{"formula": "triclinic C₁₆N₈H₄₈BrCl₃", "sg": "P1", "xc": "LDA", "remark": "doubtful: it includes the strain energy of another functional's geometry", "ΔH_f [eV/atom]": -0.47}
{"formula": "orthorhombic Pd₃Ni₂CoFe₄Mn₂", "sg": "Pmm2", "xc": "HSE06", "remark": "doubtful: it includes the strain energy of another functional's geometry", "ΔH_f [eV/atom]": -0.25}
{"formula": "Ba6IrPtAu2", "sg": "R3", "xc": "r²SCAN", "ΔH_f [eV/atom]": -0.55}
{"formula": "triclinic V₉Se₈", "sg": "P1", "xc": "LDA", "remark": "doubtful: it includes the strain energy of another functional's geometry", "ΔH_f [eV/atom]": -0.71}
{"formula": "rhombohedral Nb₃TiCN₃", "sg": "R3m", "xc": "SevenNet-0 (machine-learned potential)", "ΔH_f [eV/atom]": -1.04}
{"formula": "rhombohedral Au₂GeSb", "sg": "R3̄m", "xc": "SevenNet-0 (machine-learned potential)", "remark": "doubtful: it relaxed to a cell whose proportions differ from the given one's by over 8%", "ΔH_f [eV/atom]": 0.05}
{"formula": "rhombohedral KFrI₂", "sg": "R3̄m", "xc": "HSE06", "ΔH_f [eV/atom]": -1.68}
{"formula": "monoclinic Ni₂Pt₇Ir", "sg": "Cm", "xc": "PBEsol", "ΔH_f [eV/atom]": 0.01}
{"formula": "B2 YAl", "xc": "r²SCAN", "remark": "doubtful: it includes the strain energy of another functional's geometry", "ΔH_f [eV/atom]": -0.45}
{"formula": "TiSn3S3Se5", "sg": "Pm", "xc": "PET-OMat-S+D3(BJ) (machine-learned potential)", "ΔH_f [eV/atom]": -0.59}
{"formula": "trigonal Cs₃F₂Cl", "sg": "P3̄m1", "xc": "SevenNet-l3i5 (machine-learned potential)", "ΔH_f [eV/atom]": -2.43}
{"formula": "monoclinic AgBaSbSe₃", "sg": "P2₁/m", "xc": "MACE-MPA-0 (machine-learned potential)", "ΔH_f [eV/atom]": -0.83}
{"formula": "TaIrAl", "sg": "P-62m", "xc": "r²SCAN", "ΔH_f [eV/atom]": -0.72}
{"formula": "BaPdAg2Ga4", "sg": "R-3m", "xc": "r²SCAN", "ΔH_f [eV/atom]": -0.31}
{"formula": "orthorhombic Cu₃Hg₃AgPt", "sg": "Pmmm", "xc": "PBEsol", "ΔH_f [eV/atom]": 0.07}
{"formula": "monoclinic In₆MnZr₃", "sg": "Pm", "xc": "PBEsol", "ΔH_f [eV/atom]": -0.21}
{"formula": "SrReO3", "sg": "C2/m", "xc": "MACE-MPA-0 (machine-learned potential)", "ΔH_f [eV/atom]": -2.30}
{"formula": "rhombohedral Sc₃O", "sg": "R3̄c", "xc": "PBEsol", "ΔH_f [eV/atom]": -1.53}
{"formula": "tetragonal Sn₄AgPd", "sg": "P4/mmm", "xc": "r²SCAN", "ΔH_f [eV/atom]": -0.10}
{"formula": "monoclinic Cr₂NbSe₆", "sg": "C2/m", "xc": "r²SCAN+rVV10", "ΔH_f [eV/atom]": -0.78}
{"formula": "orthorhombic Ag₃GeTe₄", "sg": "Pmn2₁", "xc": "SG4", "remark": "doubtful: it includes the strain energy of another functional's geometry", "ΔH_f [eV/atom]": 0.02}
{"formula": "orthorhombic GaCsBr₄", "sg": "Pnma", "xc": "HSE06", "ΔH_f [eV/atom]": -1.45}
{"formula": "Mg2MnI6", "sg": "P-31m", "xc": "SCAN+rVV10", "ΔH_f [eV/atom]": -1.28}
{"formula": "monoclinic AlPtW₄Nb₂", "sg": "Pm", "xc": "BEEF-vdW", "ΔH_f [eV/atom]": -0.10}